DFT results

formula & functional & average net Bader charge per Ba atom [e] & average net Bader charge per Pb atom [e] & average net Bader charge per O atom [e] \\
\hline
tetragonal barium lead oxide & r²SCAN & 1.60 & 2.12 & -1.24 \\